Calculated properties

Pt2Si (space group I4/mmm), (110) surface, outer planes as cut: Pt2/Si/Pt2/Si at depths of 0.0/1.4/2.8/4.2 Å, axes: 4.0 × 4.0 × 6.0 Å / r2SCAN+rVV10//rev-vdW-DF2 (remark: not checked against measurements) / surface energy per unit area (at mid-range chemical potentials) 2.64 J/m2
gaseous TiCl(OH)⁻, doublet, anion of: chloro(hydroxo)titanium / ωB97M-V//ωB97X-D3(BJ) / electronic spin-state splitting E_quartet − E_doublet 0.38 eV
amorphous ternary oxide containing indium and zinc in a mole ratio of 1 to 1, O atom (bonded to 1 In and 3 Zn at 1.94 to 2.29 Å), pristine, quenched model 1 / r2SCAN meta-GGA (remark: such values missed their lab check; a learned potential made the glass) / electric quadrupole coupling constant C_Q of the O-17 nucleus -2.18 MHz / EFG asymmetry parameter η 0.32
gas-phase reaction Se(NMe2)2 → SeH(NMe2) + MeN=CH2 / transition-state theory on ωB97M(2)//PBE0-D3(BJ) (remark: not checked against measurements) / log10 of the high-pressure-limit unimolecular rate constant k∞ in s⁻¹ at 200 °C -9.0 / log10 of the high-pressure-limit unimolecular rate constant k∞ in s⁻¹ at 300 °C -5.0 / log10 of the high-pressure-limit unimolecular rate constant k∞ in s⁻¹ at 400 °C -2.1
beta-Ga2O3, Hf–vacancy pair moving on the Ga sublattice, path: the lowest for long-range travel along one line, charge -2 / r2SCAN meta-GGA (remark: depends on the cell's size; not checked against measurements) / lowest principal value of the migration dipole tensor, P_saddle − ⟨P_ground⟩ with the ground state averaged over its orientations (positive when it dilates the lattice) -7.2 eV / intermediate principal value of the saddle-point elastic dipole tensor relative to the orientation-averaged ground state (positive = expansive) -0.2 eV / ΔP_max, largest principal elastic dipole of the transition state after subtracting the orientation-averaged ground-state dipole (positive for dilatation of the crystal) 16.7 eV
gas-phase reaction B(SiCl3)Cl2 → BCl2 + SiCl3 / a collision-limit estimate on PBE0-D3(BJ) (remark: not checked against measurements) / log10 of an upper bound on the high-pressure rate constant in s⁻¹ at 200 °C -20.0 / log10 of an upper bound on the high-pressure rate constant in s⁻¹ at 300 °C -13.2 / log10 of an upper bound on the high-pressure rate constant in s⁻¹ at 400 °C -8.5
Si dangling bond (backed by three N) with added H near the interface of SiO2 on Si3N4, within non-crystalline Si3N4, 6.8 Å from interface no. 1 / r2SCAN meta-GGA (remark: one site in one model; shallow levels aren't counted; a lower structure may be missing) / thermodynamically stable charge state for all Fermi levels in the gap of amorphous Si3N4 0.00 e
alpha-Al2O3 (space group R-3c), interstitial Li, charge +1 / HSE06 hybrid DFT / Li–O interatomic distance (6 closest O neighbours) 1.94 Å / radial force constant k_r between Li and each of its 6 nearest O neighbours 1.2 eV/Å² / Li–Al interatomic distance (2 closest Al neighbours) 2.14 Å / radial force constant k_r between Li and each of its 2 nearest Al neighbours 6.7 eV/Å²
aqueous [WO2(C2O4)(OH)2]²⁻, distorted octahedral, singlet, ligand bound by 2 carboxyl O; ligand, in any protonation state: oxalate / B3LYP-D4/C-PCM with no outer waters / highest normal-mode frequency (harmonic) 3801 cm-1
gas-phase reaction ZnMe(nBu) → ZnHMe + C4H8, C4H8: 1-butene / ωB97M(2)//PBE0-D3(BJ) (remark: not checked against measurements) / reaction enthalpy ΔH_r at T = 298 K 98.4 kJ/mol
bare Cu(111) surface, reaction [C5H4N]* + HfCp(NMe2)3 → NMe2* + [C5H4N]Hf(C5H5)(NMe2)2* (HfCp(NMe2)3 = (cyclopentadienyl)tris(dimethylamido)hafnium) at a full inhibitor layer of pyridine (bound by pyridine → C5H4N* + ½ H2; 4.7 per nm²), 1.48 nm² surface unit cell / optB88-vdW//r2SCAN+rVV10 (remark: not checked against measurements; from a constrained structure, not a true saddle) / saddle-point energy relative to the isolated reactants 4.59 eV / ΔE‡ (from the adsorbed state) 5.41 eV
N dopant at the O site of amorphous In-Zn-O with cation ratio In:Zn = 1:3, O site, first-shell Zn at 1.96, 1.96, 2.00 and 2.05 Å in the undefected cell / HISS (remark: a learned potential made the glass; not checked against measurements, and a related check on crystals missed; one site in one model) / (1+/1−) charge transition level below the CBM 1.41 eV / (1+/1−) charge transition level above the VBM 1.61 eV
the gas-phase dissociative ionization e⁻ + GeH3(SiH3) → GeH2(SiH3) + H⁺ + 2 e⁻ / r2SCAN-D4//ωB97X-D3(BJ) (remark: not checked against measurements) / thermodynamic energy threshold E_thr at 0 K 16.96 eV
otherwise H-covered Si(001)-2×1, band of the twist of SiH2 bonded to Cl and Si (one mode per cell) at the reacting site after the step SiH2Cl2(g) → SiH2Cl* + Cl* (at the two atoms of one dimer (bare Si and bare Si)), 2.4 nm² cell / rev-vdW-DF2 (remark: the product may have lower forms) / ν̃_harm 662 cm-1
CH3O(a) → HCHO(a) + H(a) on the Si-terminated (111) face of TiSi2, Strukturbericht C54 / harmonic transition-state theory on rev-vdW-DF2 (remark: this method missed its lab check on barriers) / lg(k_fwd/s⁻¹) at 200 °C -0.4 / lg(k_fwd/s⁻¹) at 300 °C 1.8 / lg(k_fwd/s⁻¹) at 400 °C 3.4 / common logarithm of the rate constant of the back reaction in s⁻¹ per site, at 300 °C and unit coverages 5.2
reactant complex of the gas-phase reaction Mo(CO)5 + cyclo[NHSiH2NHSiH2] → MoH(cyclo[NSiH2NHSiH2])(CO)5, singlet; second reactant: a molecular model of a silazane ring of two Si; surface modeled: silicon nitride / ωB97X-D3(BJ) / length of the H–N bond that is cleaved in the reaction 1.01 Å / MBO(H–N) for the bond broken during the reaction 0.92 / d(Mo–H) for the bond formed by the reaction 2.82 Å / MBO of the Mo–H bond that forms in the reaction 0.03 / d(Mo–N) for the bond formed by the reaction 2.37 Å / MBO of the Mo–N bond that forms in the reaction 0.27
polar orthorhombic (Pca21) Hf0.5Zr0.5O2 with Gd on 12.5% of the cation sites and compensating vacancies on 3.12% of the O sites, (001) film at 0% biaxial strain, one quasi-random Hf14Zr14Gd4O62 cell, single domain, axis 1 the long one and 3 along the polarization as counted from fluorite / r2SCAN+rVV10 / clamped-ion piezoelectric constant e33 0.51 C m⁻² / internal-strain part of the piezoelectric stress constant e33 -1.38 C m⁻² / elastic constant C33 without internal-strain relaxation 419 GPa
Y5Ir2 (space group #15), crystal structure from r²SCAN, cell edges b, c, a in order of increasing length / LAK + Boltzmann transport with a constant mean free path (remark: the same calculation in r2SCAN missed its lab check; a component's sign depends on the scattering that is assumed) / ordinary R_H at 295 K (low-field limit, directional average, negative if electron-like) -3.12 ×10⁻¹⁰ m³/C
H2O2 adsorbed on TiN(111), with a full layer of O in the places of the next N, and H on one O in three, coverage 1.08 per nm², intact / r2SCAN+rVV10 (remark: not checked against measurements; an idealized termination; at best metastable, as a reacted form is lower in r2SCAN+rVV10) / adsorbate binding energy E_b (more negative = stronger binding) -0.83 eV
cubic AlSb, Mn atom occupying an Al lattice site / r2SCAN+rVV10 / number of unpaired electrons (q = 0) 4 / number of unpaired electrons (q = -1) 5 / Mn local moment for q = 0 (PAW sphere) 4.15 μB / Mn local moment for q = -1 (PAW sphere) 4.26 μB
bulk MgCl2 (space group R-3m), etch reaction MgCl2(s) + iPrOH(g) → MgCl(OiPr)(g) + HCl(g) / RPBE//r2SCAN+rVV10 (remark: only r2SCAN+rVV10 has a lab check's verdict) / net reaction energy per atom removed 2.39 eV
Ru (space group #194), substitutional Co dopant / optB86b-vdW on r2SCAN geometries (remark: not checked against measurements) / dissolution energy of Co, referenced to bulk Co 0.38 eV
the gas-phase ion-pair formation e⁻ + W(CO)3(N2) → W(CO)2(N2)⁻ + CO⁺ + e⁻ / ωB97M-V//ωB97X-D3(BJ) (remark: not checked against measurements) / thermodynamic energy threshold E_thr at 0 K 15.01 eV
fluorinated bixbyite In2O3(111), with 10.1 F per nm², surface F atom (bonded to 2 In; 0.5 Å below the surface's top heavy atom; one of 9 alike) / r2SCAN on r2SCAN+rVV10 geometries (remark: one of several forms of this termination) / Bader charge on F in the ground state -0.74 e / Bader charge of F with the core hole (hole charge included) -0.01 e / range (max − min) of F 1s shifts over like atoms in the initial-state approximation 0.99 eV